Compound	Symmetry	Theory	Wavenumber of the most intense infrared band [cm^-1]	Absolute infrared intensity of the most intense band [km/mol]	Total intensity of the IR-active modes [km/mol]	Wavenumber of the highest-lying longitudinal polar phonon [cm^-1]
bismuth metaphosphate	C2221, no. 20	DFT (r2SCAN)	1250	2279	12239	1352